crystal, case, theory, remark, result
"chlorine interstitial (Cl_i) in low-density amorphous InGaZnO₄, density 5.24 g/cc", "at a site where it rests at charge -1 as a chloride ion, with Cl bonded to Zn at 2.31 Å, Zn at 2.53 Å, Fermi level at the conduction band minimum, against ½Cl2", HISS, a learned potential made the glass; not checked against measurements; one site in one model, "E_form, charge state -1 -2.30 eV"
single N-for-O substitution in an amorphous oxide with cation composition In:Ga:Zn = 4:1:1, "at an O site originally bonded to Ga at 2.07 Å, In at 2.18 Å, In at 2.19 Å, In at 2.20 Å, Fermi level at the conduction band minimum, against ½N2 and ½O2", HISS, "a learned potential made the glass; not checked against measurements, and a related check on crystals missed; one site in one model", "E_form, charge state +1 6.05 eV; E_form, charge state -1 4.49 eV"
F on O's site in amorphous In-Ga-Zn oxide (In:Ga:Zn = 2:1:2), "at an O site originally bonded to Zn at 1.93 Å, Zn at 1.93 Å, In at 2.16 Å, In at 2.22 Å, Fermi level at the conduction band minimum, against ½F2 and ½O2", HISS, a learned potential made the glass; not checked against measurements; one site in one model, "E_form, charge state +1 -0.30 eV"
adsorbed CH₃CCHC on Ni/Si-terminated NiSi(111), -, r²SCAN+rVV10//rev-vdW-DF2, the same calculation in rev-vdW-DF2 missed its lab check, formation energy ΔE_f with respect to gaseous CH₄ and H₂ 4.11 eV
single F-for-O substitution in an amorphous oxide with cation composition In:Ga:Zn = 2:1:1, "at an O site originally bonded to Zn at 1.99 Å, Zn at 2.02 Å, In at 2.15 Å, In at 2.17 Å, Fermi level at the conduction band minimum, against ½F2 and ½O2", DFT (r2SCAN), a learned potential made the glass; not checked against measurements; one site in one model, "E_form, charge state +1 -1.01 eV"
cyclo[CCCCHCHCH] adsorbed on Mo(321), -, r²SCAN+rVV10//rev-vdW-DF2, the same calculation in rev-vdW-DF2 missed its lab check, formation energy ΔE_f with respect to gaseous CH₄ and H₂ 6.08 eV
cyclo-CCHCHCCHCH adsorbed on W(110), -, optB88-vdW//rev-vdW-DF2, the same calculation in rev-vdW-DF2 missed its lab check, formation energy ΔE_f with respect to gaseous CH₄ and H₂ 5.35 eV
surface monovacancy on fcc Al(110), ideal cut, DFT (PBEsol), not checked against measurements; this ideal face wouldn't be stable in equilibrium, formation energy with respect to the bulk 0.10 eV
fluorine-on-oxygen substitutional defect in Ga₂O₃ (amorphous), "at an O site originally bonded to Ga at 1.86 Å, Ga at 1.89 Å, Ga at 1.96 Å, Fermi level at the conduction band minimum, against ½F2 and ½O2", hybrid DFT (HSE06), a learned potential made the glass; not checked against measurements; one site in one model, "E_form, charge state +1 0.37 eV"
SiH₂Cl on Ru/Si-terminated RuSi(110) (CsCl prototype), -, rev-vdW-DF2, this method missed its lab check, "formation energy E_f with respect to gaseous SiH₄, HCl and H₂ -2.23 eV"
SiH₃SiH₂ adsorbed on the Ni(111) surface, -, r²SCAN+rVV10//rev-vdW-DF2, "the same calculation in rev-vdW-DF2 missed its lab check; some starts fell apart, so it may be short-lived", formation energy ΔE_f with respect to gaseous SiH₄ and H₂ -1.99 eV
CH₃CHC surface species on a Mo₅Si₃(110) slab with silicon termination, -, RPBE//rev-vdW-DF2, the same calculation in rev-vdW-DF2 missed its lab check, formation energy ΔE_f with respect to gaseous CH₄ and H₂ 3.39 eV
adsorbed cyclo[C(CH₂CH₃)(SiH₂)CHCHCHCH] on the Si-terminated NiSi₂(111) surface, -, optB88-vdW//rev-vdW-DF2, the same calculation in rev-vdW-DF2 missed its lab check, "formation energy E_f with respect to gaseous CH₄, SiH₄ and H₂ 5.82 eV"
a-Ga-Zn-O (Ga:Zn = 5:1) containing an F_i defect, "at a site where it rests at charge -1 as a fluoride ion, with F bonded to Ga at 1.95 Å, Ga at 2.09 Å, Fermi level at the conduction band minimum, against ½F2", DFT (r2SCAN), a learned potential made the glass; not checked against measurements; one site in one model, "E_form, charge state -1 -3.42 eV"
cyclo-C(CC)CCC(CH₃)(O)CHCH adsorbed on Ru(10-11), -, r²SCAN+rVV10//rev-vdW-DF2, the same calculation in rev-vdW-DF2 missed its lab check, "formation energy E_f with respect to gaseous CH₄, H₂O and H₂ 10.19 eV"
SiClI2 adsorbed on Si-terminated tetragonal MoSi2(112), -, r²SCAN+rVV10//rev-vdW-DF2, the same calculation in rev-vdW-DF2 missed its lab check, "formation energy referenced to gas-phase HCl, SiH₄, HI and H₂ -3.67 eV"
"CH₃CH(O)CH₂N(CH₂)CH₂ adsorption on Ni-terminated δ-Ni₂Si(100), axes ordered b < a < c", -, r²SCAN+rVV10//rev-vdW-DF2, the same calculation in rev-vdW-DF2 missed its lab check, "formation energy referenced to gas-phase CH₄, NH₃, H₂O and H₂ 4.14 eV"
CH₃C(CH₃)N* on the N-terminated ε-TaN(10-11) surface, -, rev-vdW-DF2, this method missed its lab check, "formation energy E_f with respect to gaseous CH₄, NH₃ and H₂ 0.72 eV"
CH₃C(C)CH surface species on a Mo₃Si(110) slab with silicon termination, -, rev-vdW-DF2, this method missed its lab check, formation energy ΔE_f with respect to gaseous CH₄ and H₂ 3.56 eV
(O₂)_i in a-GaZnO (Ga:Zn = 1:2), "at a site beside a void where it rests at charge 0 as a triplet O2 molecule, with O bonded to no metal, and O bonded to Zn at 2.48 Å, Fermi level at the conduction band minimum, against O2 gas", DFT (r2SCAN), "a learned potential made the glass; not checked against measurements, and a related check on crystals missed; without dispersion; one site in one model; includes a lasting rearrangement of the glass", "E_form, charge state 0 -0.02 eV; E_form, charge state -2 -0.98 eV"
adsorbed COOH on Al/Sc-terminated Al₃Sc(111), -, rev-vdW-DF2, this method missed its lab check, "formation energy E_f with respect to gaseous H₂O, CH₄ and H₂ 1.18 eV"
"F_i defect in amorphous In-Ga-Zn oxide, cation ratio In:Ga:Zn = 2:1:3", "at a site where it rests at charge -1 as a fluoride ion, with F bonded to Zn at 1.94 Å, In at 2.35 Å, Fermi level at the conduction band minimum, against ½F2", DFT (r2SCAN), a learned potential made the glass; not checked against measurements; one site in one model, "E_form, charge state -1 -2.82 eV"
IrO(MeCp) adsorbed on Ir(111), -, optB88-vdW//rev-vdW-DF2, the same calculation in rev-vdW-DF2 missed its lab check, "formation energy taking Ir(s), CH₄(g), H₂O(g) and H₂(g) as the reference states 5.93 eV"
"O_i defect in amorphous In-Ga-Zn oxide, cation ratio In:Ga:Zn = 10:1:1", "mean over sites, Fermi level at the conduction band minimum, against ½O2", hybrid DFT (HSE06), "a learned potential made the glass; not checked against measurements, and a related check on crystals missed", "E_form, charge state 0 0.92 eV; E_form, charge state -2 -0.22 eV"
"O_i defect in amorphous In-Ga-Zn oxide, cation ratio In:Ga:Zn = 1:3:6", "at a site where it rests at charge 0 as a peroxide ion, with O bonded to Ga at 1.88 Å, Zn at 2.04 Å, and O bonded to Ga at 1.99 Å, Zn at 2.00 Å, Fermi level at the conduction band minimum, against ½O2", DFT (r2SCAN), "a learned potential made the glass; not checked against measurements, and a related check on crystals missed; one site in one model", "E_form, charge state 0 0.99 eV; E_form, charge state -2 -0.85 eV"
adsorbed Rh(PF₃)₃ on Al/Rh-terminated RhAl(110), -, r²SCAN+rVV10//rev-vdW-DF2, the same calculation in rev-vdW-DF2 missed its lab check, "formation energy taking Rh(s), HF(g), PH₃(g) and H₂(g) as the reference states -8.72 eV"
Al(Me-amd) adsorbed on Al-terminated θ-CuAl2(001), "Me-amd: N,N'-dimethylacetamidinate", RPBE//rev-vdW-DF2, the same calculation in rev-vdW-DF2 missed its lab check, "formation energy taking Al(s), CH₄(g), NH₃(g) and H₂(g) as the reference states 4.93 eV"
IrCp(CO) adsorbed on Al/Ir-terminated IrAl(110), -, r²SCAN+rVV10//rev-vdW-DF2, the same calculation in rev-vdW-DF2 missed its lab check, "formation energy taking Ir(s), CH₄(g), H₂O(g) and H₂(g) as the reference states 7.01 eV"
CCHCHCHCCHCHC adsorbed on Rh(111), -, r²SCAN+rVV10//rev-vdW-DF2, the same calculation in rev-vdW-DF2 missed its lab check; the slab's lower magnetic state isn't used, formation energy ΔE_f with respect to gaseous CH₄ and H₂ 8.14 eV
a-In-Ga-O (In:Ga = 3:1) containing an O_i defect, "at a site where it rests at charge 0 as a peroxide ion, with O bonded to In at 2.13 Å, In at 2.32 Å, In at 2.38 Å, and O bonded to In at 2.14 Å, In at 2.15 Å, Fermi level at the conduction band minimum, against ½O2", HISS, "a learned potential made the glass; not checked against measurements, and a related check on crystals missed; a single hole may be bound too weakly; one site in one model; includes a lasting rearrangement of the glass", "E_form, charge state -1 -0.05 eV"
CH₃C(CH₃)N surface species on a TaSi₂(10-12) slab with silicon termination, -, optB88-vdW//rev-vdW-DF2, the same calculation in rev-vdW-DF2 missed its lab check, "formation energy E_f with respect to gaseous CH₄, NH₃ and H₂ 1.34 eV"
CH3N adsorbed on Si-terminated IrSi(011) (axes b < a < c), -, RPBE//rev-vdW-DF2, the same calculation in rev-vdW-DF2 missed its lab check, "formation energy E_f with respect to gaseous CH₄, NH₃ and H₂ 2.06 eV"